the gas-phase reaction SiMe(OMe)3 + H2O → SiMe(OH)(OMe)2 + MeOH was studied in transition-state theory on ωB97M(2)//PBE0-D3(BJ) (remark: not checked against measurements; the barrier from the reactants' complex may be much higher), where its log10 of the pseudo-first-order rate constant in s⁻¹ at 100 Pa of co-reactant and 200 °C equals -9.8, its log10 of the pseudo-first-order rate constant in s⁻¹ at 100 Pa of co-reactant and 300 °C equals -7.8 and its log10 of the pseudo-first-order rate constant in s⁻¹ at 100 Pa of co-reactant and 400 °C equals -6.4.

Sr2Au6Ga3 [No. 167] (structure optimized with r2SCAN) was studied in HSE06, where its a-axis ρ₀λ figure of merit in the constant-mean-free-path approximation equals 25.8 ×10⁻¹⁶ Ω m², its ρλ along the c axis at constant λ equals 33.2 ×10⁻¹⁶ Ω m² and its ρλ (constant λ, from direction-averaged σ) equals 27.9 ×10⁻¹⁶ Ω m².

F_i at the 30° Shockley partial in Si [No. 227] (Burgers vector 1/6⟨112⟩, line along ⟨110⟩, glide plane (111), core structure: glide set, with its core atoms paired along the line, one defect per 15.4 Å of line) was studied in HSE06 on r²SCAN geometries (remark: not checked against measurements), where its thermodynamically stable defect charge state at the core, midgap Fermi level equals -1 e, its equilibrium charge state q in the bulk for E_F = E_VBM + E_g/2 equals 1 e, its +1/-1 charge-state transition energy at the dislocation core, referenced to the bulk valence band edge equals 0.57 eV and its bulk defect level (+1/-1) above E_v equals 0.83 eV.

A C atom (in C5H7O2; bonded to O and 2 C; one of 2 alike) of reacted acetylacetone (enol) (split into C5H7O2 (on Hf) and H (on O)) on pristine (001) facet of m-HfO2 (adsorbed at a surface density of 0.95 × 10¹⁴ per cm²) was studied in r²SCAN on r²SCAN+rVV10 geometries (remark: the surface is metastable, as it has a lower form; other products may be lower; less sure, as electrons probably drifted into a level that the hole pulls down), where its Bader charge of C with the core hole (hole charge included) equals -0.42 e and its Bader electron gain ΔN of the adsorbate in response to core ionization (overestimates the transferred charge) equals 0.26.

The mean line of the regular Ga atoms inside the amorphous InGaZnO4 in a stack of amorphous SiO2/amorphous InGaZnO4 heterostructure was studied in r²SCAN ΔSCF on HSE06 geometries (remark: one small model of the interface), where its solid-minus-gas difference in gallium 2p binding energy, taken from the top of the valence band of amorphous InGaZnO4 for the solid and from the vacuum level for GaCl3 gas equals -10.38 eV.

the addition of H⁺ and Cl⁻ to neutral [SnCl3(OH)(H2O)2] in water to form [SnCl4(H2O)2] with elimination of H2O was studied in ωB97M-V/C-PCM//B3LYP-D4 with no outer waters and a literature proton hydration energy (remark: not checked against measurements, and ωB97M-V/SMD's mean absolute error on binding constants is 8.1 log units), where its log10 equilibrium constant (25 °C) equals 0.9.

Si-O cleavage by aqueous HF/CH3COOH in a Si(OH)3-OSi(OH)3 cluster representing SiO2 (extra explicit H2O: 3, etchant: 1 mol/L, preassociated, mechanism: associative, path: alternative to lowest found) was studied in r²SCAN-D4/SMD//B3LYP-D4 (remark: this method missed its lab check), where its largest free energy barrier at 25 °C measured from the reactants or any preceding minimum equals 39.0 kJ/mol.

Within r²SCAN+rVV10, an Ga3≡N• dangling bond near the Si3N4/polar GaN interfaces (1.0 Å into the GaN from interface 2, the N face, (000-1), of GaN against Si3N4, total charge 0, reaction: among the atoms of N• + H2, a step that breaks N-Si and forms N-H and Si-N) (remark: one path at one site in one model; not checked against measurements) is found to have an initial-state energy on the reaction path, measured from the bare neutral dangling bond and isolated H2 of -0.46 eV and a ΔE of reaction, isolated reactants to isolated products of 0.50 eV.

Within LAK on r²SCAN geometries, an O atom (neighbours Ga at 1.88 Å (which has 4 O), In at 2.15 Å (3 O), In at 2.24 Å (5 O), In at 2.52 Å (6 O); 3.09 Å from the defect) at an O vacancy (charge +1; the missing O was bonded to 2 In and 1 Zn; nearest metals In at 1.5 Å, In at 2.5 Å, Zn at 2.7 Å, Ga at 3.2 Å and In at 3.5 Å) in amorphous In-Ga-Zn oxide (In:Ga:Zn = 3:1:1) (remark: not checked against measurements; a learned potential made the glass; this form is never the stable one in HSE06) is found to have an A_iso(¹⁷O) of -47.6 MHz, a smallest-magnitude ¹⁷O A-tensor principal component of -36.8 MHz, a ¹⁷O hyperfine principal value (intermediate in magnitude) of -37.0 MHz and a ¹⁷O hyperfine tensor eigenvalue of greatest magnitude of -69.1 MHz.

Within rev-vdW-DF2 + harmonic transition-state theory, H diffusing outward at the Ir(111) surface (the most weakly bound atom of an adsorbed layer of 15.5 H atoms/nm² (9 per cell), with the others left on the surface, from its most stable site 2.15 to 4.3 Å deep to that up to 2.15 Å deep, no tunneling) (remark: not checked against measurements) is found to have a log10 of the rate coefficient in 1/s at 200 °C of 8.1, a log10 of the rate coefficient in 1/s at 300 °C of 8.9 and a log10 of the rate coefficient in 1/s at 400 °C of 9.4.

Within rev-vdW-DF2, substitutional Ir at a top-layer Si site of Ni/Si-terminated NiSi(111) (indexed with b < a < c, Ir off-site after relaxation) (remark: a host atom moved far off its site) is found to have an Ir z-coordinate relative to the top atoms of the clean slab (positive towards vacuum) of -0.68 Å, an Ir offset from the lattice site of 1.01 Å, a closest iridium–silicon contact distance of 2.29 Å, a closest iridium–nickel contact distance of 2.56 Å, an Ir Bader charge of -1.15 e and a maximum atomic displacement d_max in the host of 1.50 Å.

an isolated system of one neutral tantalum atom and one neutral iridium atom (lowest electronic state found, unrestricted calculation) was studied in scalar-relativistic Hartree-Fock (remark: unlike r2SCAN's), where its net unpaired electron count at an internuclear distance of 1.3 Å equals 4, its net unpaired electron count at an internuclear distance of 1.4 Å equals 2, its net unpaired electron count at an internuclear distance of 1.5 Å equals 2 and its net unpaired electron count at an internuclear distance of 1.6 Å equals 2.

the reaction ScCp2* → Sc(Cp)* + (Cp)* on Al/Sc-terminated Al3Sc(111) was studied in harmonic transition-state theory on rev-vdW-DF2 (remark: this method missed its lab check on barriers), where its decadic logarithm of the forward rate coefficient in s⁻¹ at 200 °C equals 6.9, its decadic logarithm of the forward rate coefficient in s⁻¹ at 300 °C equals 8.0, its decadic logarithm of the forward rate coefficient in s⁻¹ at 400 °C equals 8.7 and its log10 of the site-normalized backward rate constant in s⁻¹ at unit coverages, 300 °C equals 6.8.

Within HSE06-D3(BJ)//r²SCAN+rVV10, the etch step (*O)3Si(OH) + HF(g) + HF(g) → (*O)3SiF + HF(g) + H2O(g) (HF replacing OH, with a second HF as the proton's relay) on amorphous SiO2 with a free OH density of 1.4 nm⁻² (initial d(Si-O) = 1.62, 1.64, 1.64, 1.66 Å at the reacting Si, 1.62 Å bond broken, cell area 1.45 nm²) (remark: one patch of a glass that a learned potential made; one site of one small amorphous model; the surface is metastable, as it has a lower form) is found to have a calculated electronic gap of the starting thin slab model, counting surface states of 6.89 eV, an E_HOMO − E_vac of the slab before reaction of -8.95 eV and an energy of the lowest unoccupied state of the initial slab, referenced to vacuum of -2.05 eV.

Within PBE0-D3(BJ)/SMD//B3LYP-D4 with 12 explicit outer waters, the aqueous equilibrium [Zr(O2)(OH)2(H2O)2] + H2O2 ⇌ [Zr(O2)2(H2O)4] (ligand, in any protonation state: peroxide) (remark: not checked against measurements, and ωB97M-V/SMD's mean absolute error on binding constants is 1.8 log units) is found to have a log10 equilibrium constant (25 °C) of 9.6.

wurtzite-structure Al0.75Sc0.25N with 16.7% of its cation sites occupied by La ((0001) thin film under +1% biaxial strain, one quasirandom Al28Sc12La8N48 supercell) was studied in r²SCAN+rVV10 (remark: not checked against measurements), where its longitudinal acoustic velocity along c (open circuit) equals 7.53 km s⁻¹.

the gas-phase reaction Sn(OtBu)4 + NH3 → Sn(NH2)(OtBu)3 + tBuOH was studied in ωB97M-V//PBE0-D3(BJ) (remark: not checked against measurements; the saddle lies below the separated products; the barrier from the reactants' complex may be much higher), where its single-step enthalpy of the transition state relative to separated reactants at 298 K equals 32.6 kJ/mol, its single-step activation free energy from separated reactants at 298 K and 1 bar equals 80 kJ/mol, its single-step activation free energy from separated reactants at 500 K and 1 bar equals 112 kJ/mol and its single-step activation free energy from separated reactants at 700 K and 1 bar equals 143 kJ/mol.

Within r²SCAN+rVV10//rev-vdW-DF2, CoSi2(100) surface [No. 225] (outer planes as cut: Si2/Co/Si2/Co at depths of 0.0/1.3/2.7/4.0 Å) (remark: not checked against measurements) is found to have a workfunction of 4.9 eV. When CoSi2 (Fm-3m) is measured, the work function is 4.62 eV (polycrystal).

Within r²SCAN+rVV10, Si at the coincidence interface of Cu(111) with two sheets of graphene (substituting on the most compressed Cu site, one solute atom per 0.66 nm², matched at 12:13 surface cells, rotated by 16.1°, graphene strained by -1.5% and -1.5%) (remark: not checked against measurements; an idealized interface, with no sites tried inside the graphene) is found to have a dopant or impurity segregation energy, bulk Cu substitutional site as zero (negative if trapped) of 0.14 eV.

Within B2GP-PLYP-D3(BJ)//ωB97X-D3(BJ), the gas-phase dissociative electron attachment e⁻ + Ta(NMe2)4 → Ta(NMe2)3 + NMe2⁻ (remark: not checked against measurements) is found to have a 0 K thermochemical limit for the reaction of 3.16 eV.

An inhibitor layer of diethyl disulfide (bound by Et2S2 → 2 C2H5S*) on bare Mo(110) surface (supercell area of 1.54 nm²) was studied in optB88-vdW//r²SCAN+rVV10 (remark: r2SCAN+rVV10 missed its lab check on layers' densities and losses), where its reaction energy per molecule for raising the grafting density from 0 to 0.7 nm⁻² equals -5.26 eV, its reaction energy per molecule for raising the grafting density from 0.7 to 1.3 nm⁻² equals -5.24 eV, its reaction energy per molecule for raising the grafting density from 1.3 to 2 nm⁻² equals -5.13 eV, its reaction energy per molecule for raising the grafting density from 2 to 2.6 nm⁻² equals -4.29 eV and its reaction energy per molecule for raising the grafting density from 2.6 to 3.3 nm⁻² equals -2.96 eV.

Within PBEsol (partly with r²SCAN force constants) + T-matrix and Boltzmann transport, cobalt substituting for aluminum (CoAl) in zinc blende AlP (defect charge -1, spin moment 3 μ_B, concentration 1·10²⁰ cm⁻³, neglecting scattering by free electrons and holes) (remark: the same calculation in r2SCAN missed its lab check on dopants that give free carriers; the defect's scattering is probably a little low; leaves out scattering by the defect's spin or reorientation) is found to have a reduction in lattice thermal conductivity at room temperature of 28 % and a defect-induced thermal resistivity at room temperature of 4.8 m K/kW.

Within ωB97M-V//ωB97X-D3(BJ), gaseous P(tBu) (name: (tert-butyl)phosphorus) (remark: not checked against measurements) is found to have an IP_vert of 8.53 eV, an electron affinity at the fixed neutral geometry of 0.77 eV, an EA (adiabatic) of 0.87 eV and a negative-ion vertical detachment energy of 0.88 eV.

MoOF4 adsorbed on a full inhibitor layer of acetylacetone (enol) (bound by Hacac + NH2* → C5H7O2* + NH3; 3.4 per nm²) on amorphous Si3N4 with 4.3 NH2 and 4.3 NH per nm² (1.16 nm² cell) was studied in rev-vdW-DF2//r²SCAN+rVV10 (remark: not checked against measurements; one patch of a glass that a learned potential made; the slab has a lower form), where its molecular adsorption energy, E(surface + molecule) − E(surface) − E(molecule) equals -1.12 eV.